DFT results

α-Al2O3 in R-3c, C on Al's site next to interstitial O, charge 0, spin 1/2, about C1 symmetry, nucleus: Al with 6 O at 1.80 to 2.02 Å, 1.86 Å from the atom with the most spin | DD-PBE0 on HSE06 geometries (remark: this charge is never the stable one; the sign means little, as η is near 1) | ²⁷Al C_Q 7.73 MHz